Computed values

We ran transition-state theory on r2SCAN+rVV10 (no better than guessing on published processes) on the initial uptake of tetrakis(dimethylamido)hafnium after the inhibitor pyridine (100 Pa; a full layer wherever it stays) on bare C54-TiSi2(001) versus amorphous HfO2 with 6.7 OH per nm² (precursor at 10 Pa) (remark: this method missed its lab check on sticking probabilities; first steps on ideal surfaces, not a film's selectivity; one patch of a glass that a learned potential made; the slab has a lower form; this approach missed its lab check on selectivity; uptake on TiSi2(001) is rough) and found that its decades of uptake selectivity, TiSi2(001) over HfO2, at 150 °C is -33.0, its decades of uptake selectivity, TiSi2(001) over HfO2, at 250 °C is -28.8 and its decades of uptake selectivity, TiSi2(001) over HfO2, at 350 °C is -26.0. We ran RPBE//rev-vdW-DF2 on breakdown of Si(CH3)3(OH) already adsorbed on molybdenum (110) into Si(CH3)3* and OH* and found that its barrier height from the adsorbed reactant to the transition state is 1.01 eV and its transition-state energy relative to the gas-phase reactant is 0.88 eV. When the gas-phase ion-pair formation e⁻ + Zr(NH2)(NMe2) → Zr(NMe2)⁺ (rearranged) + NH2⁻ + e⁻ is calculated with ωB97M-V//ωB97X-D3(BJ) (remark: not checked against measurements; a ground state's spin is unsure; spin-contaminated), the 0 K thermochemical limit for the reaction is 9.32 eV. When a self-supporting (110)-cut sheet of orthorhombic HfO2 (polar space group Pmn2_1, No. 31) made up of 5 layers of cations (hkl for a 3.4 × 5.1 × 3.8 Å cell, ε_biax = +3%, bare) is calculated with r2SCAN+rVV10 (remark: not checked against measurements), the distance between cation planes 1 and 2, counting inward from the surface (average of top and bottom faces) is 2.734 angstrom and the distance between cation planes 2 and 3, counting inward from the surface (average of top and bottom faces) is 2.756 angstrom. When an In atom (bonded to 6 O; 3.42 Å from the defect) at an O vacancy (charge 0; the missing O was bonded to 2 In and 1 Zn; nearest metals Zn at 1.7 Å, In at 1.7 Å, In at 2.1 Å, In at 3.2 Å and In at 3.4 Å) in indium zinc oxide (amorphous, 1 In per 1 Zn) is calculated with LAK on r2SCAN geometries (remark: such values missed their lab check, which had only other elements; a learned potential made the glass), the ¹¹⁵In quadrupole coupling C_Q (eQV_zz/h) is 179 MHz. We ran r2SCAN on r2SCAN+rVV10 geometries on a surface Si atom (bonded to 3 O, and to F of the adsorbate; 2.3 Å below the adsorbate-free surface's top heavy atom) beside reacted WF6 (split into CH3F5W (with CH3 from the slab, with no bond to the surface) and F (on Si)) on α-cristobalite SiO2(101) with 4.9 Si-CH3 per nm² (coverage 0.61 per nm²) (remark: other products may be lower) and found that its Bader atomic charge q(Si) in the electronic ground state is 3.24 e and its Q_Bader of Si (final state, incl. core-hole charge) is 3.54 e. When the gas-phase reaction Sn(iBu)4 → Sn(iBu)3 + iBu is calculated with a collision-limit estimate on PBE0-D3(BJ) (remark: not checked against measurements), the log10 of the upper limit to the high-pressure-limit rate constant (s⁻¹) at 200 °C is -8.7, the log10 of the upper limit to the high-pressure-limit rate constant (s⁻¹) at 300 °C is -3.5 and the log10 of the upper limit to the high-pressure-limit rate constant (s⁻¹) at 400 °C is 0.2. We ran rev-vdW-DF2 on Ru(acac)2 on Ru(10-11) (acac: acetylacetonate) and found that its shortest ruthenium-ruthenium bond from adsorbate to surface is 2.56 angstrom, its shortest C–Ru bond length between adsorbate and surface is 2.15 angstrom, its shortest O–Ru bond length between adsorbate and surface is 2.05 angstrom, its length of the longest C-C bond within the adsorbed species is 1.52 angstrom, its maximum Ru–O bond distance in the adsorbate is 2.28 angstrom and its maximum C–O bond distance in the adsorbate is 1.44 angstrom.